Computed values

## Hf2Ca2SiCl5 (No. 71)
DFT-PBE results
remark: doubtful
density of states N(E) averaged over approximately EF ± 0.2 eV: 0.222 states/eV per atom

## TaNi3GeSi3 (Pm), -0.75% biaxial strain in the (001) plane
DFT-PBE results
density of states N(E) averaged over approximately EF ± 0.2 eV: 0.406 states/eV per atom
strain energy: 0.877 meV per atom
average in-plane normal stress (+ tensile, − compressive): -1.558 GPa

## NbTaAsP (No. 25), (001) biaxial strain, ε = +0.75%
DFT-PBEsol results
remark: doubtful
density of states N(E) averaged over approximately EF ± 0.2 eV: 0.100 states/eV per atom

## HfSnSe4 (P-4m2)
rSCAN results
density of states N(E) averaged over approximately EF ± 0.2 eV: 0.151 states/eV per atom

## Nb2W2Mo3 (R3m), at 10 GPa
r2SCAN+rVV10 results
density of states N(E) averaged over approximately EF ± 0.2 eV: 0.733 states/eV per atom

## TaGe (No. 216)
DFT-PBEsol results
density of states N(E) averaged over approximately EF ± 0.2 eV: 0.805 states/eV per atom
Fermi velocity averaged over the Fermi surface: 3.916 10⁵ m/s

## NiRuGe2 (No. 26), (001) biaxial strain, ε = +1.2%
DFT (r2SCAN) results
density of states N(E) averaged over approximately EF ± 0.2 eV: 0.230 states/eV per atom
strain energy: 3.160 meV per atom
average in-plane normal stress (+ tensile, − compressive): 3.149 GPa

## NiSi (Pmmn), +1.5% uniaxial strain along [010]
DFT-PBEsol results
density of states N(E) averaged over approximately EF ± 0.2 eV: 0.274 states/eV per atom
Fermi velocity averaged over the Fermi surface: 5.801 10⁵ m/s

## AlMo6Ti (No. 200), +3% strain along the [111] axis, no transverse cell relaxation
RPBE results
density of states N(E) averaged over approximately EF ± 0.2 eV: 0.774 states/eV per atom
strain energy: 12.81 meV per atom
uniaxial stress σ (positive in tension): 8.186 GPa

## CuAgCd (No. 74), (010) biaxial strain, ε = -2%
AM05 results
density of states N(E) averaged over approximately EF ± 0.2 eV: 0.324 states/eV per atom

## NbZrPb2O6 (No. 123)
WC results
density of states N(E) averaged over approximately EF ± 0.2 eV: 0.371 states/eV per atom

## NbHfSeSTe2, isolated sheet
DFT-PBEsol results
remark: doubtful
density of states N(E) averaged over approximately EF ± 0.2 eV: 0.645 states/eV per atom

## CsScCl3 (P63/mmc)
DFT (r2SCAN) results
density of states N(E) averaged over approximately EF ± 0.2 eV: 0.385 states/eV per atom

## ZrHfSi2 (No. 26), (010) biaxial strain, ε = +1.6%
DFT-PBE results
density of states N(E) averaged over approximately EF ± 0.2 eV: 0.254 states/eV per atom
strain energy: 8.091 meV per atom
average in-plane normal stress (+ tensile, − compressive): 4.547 GPa

## SnCuAg2 (No. 11)
DFT-PBEsol results
density of states N(E) averaged over approximately EF ± 0.2 eV: 0.248 states/eV per atom

## MoTiS2Te2 (No. 187), (0001) biaxial strain, ε = +0.75%
PBE+D3(BJ) results
density of states N(E) averaged over approximately EF ± 0.2 eV: 0.647 states/eV per atom
spin polarisation in the vicinity of the Fermi level: 33.64 %
largest on-site spin moment: 0.207 μ_B
strain energy: 1.019 meV per atom
average in-plane normal stress (+ tensile, − compressive): 1.125 GPa

## LiPd2Ga (Fm-3m), on the lattice of LiPd2Sn
DFT-PBEsol results
density of states N(E) averaged over approximately EF ± 0.2 eV: 0.478 states/eV per atom
Fermi velocity averaged over the Fermi surface: 6.154 10⁵ m/s

## ReCrS6 (No. 83)
r2SCAN+rVV10 results
density of states N(E) averaged over approximately EF ± 0.2 eV: 0.422 states/eV per atom

## WReS4 (No. 6)
DFT-PBE results
density of states N(E) averaged over approximately EF ± 0.2 eV: 0.447 states/eV per atom

## Co3Fe (C2/m), -1.2% biaxial strain in the (001) plane
DFT-PBEsol results
density of states N(E) averaged over approximately EF ± 0.2 eV: 0.975 states/eV per atom
Fermi velocity averaged over the Fermi surface: 2.955 10⁵ m/s
spin polarisation in the vicinity of the Fermi level: -49.21 %
largest on-site spin moment: 2.410 μ_B
average in-plane normal stress (+ tensile, − compressive): -4.336 GPa

## WTaAs4 (No. 65)
RPBE results
density of states N(E) averaged over approximately EF ± 0.2 eV: 0.455 states/eV per atom

## AlIn3N2As2 (No. 160)
r2SCAN+rVV10 results
density of states N(E) averaged over approximately EF ± 0.2 eV: 0.081 states/eV per atom

## elemental iron (No. 229), (001) biaxial strain, ε = -1.6%
DFT-PBE results
density of states N(E) averaged over approximately EF ± 0.2 eV: 0.872 states/eV per atom
Fermi velocity averaged over the Fermi surface: 4.509 10⁵ m/s
spin polarisation in the vicinity of the Fermi level: 43.55 %
largest on-site spin moment: 2.075 μ_B
measured: unstrained Fe (Im-3m): ordered moment 2.18 μB (for Fe, spin moment, 3d plus 4s, neutron diffraction)

## VMoTi2Si4 (No. 47)
DFT (LDA) results
density of states N(E) averaged over approximately EF ± 0.2 eV: 0.614 states/eV per atom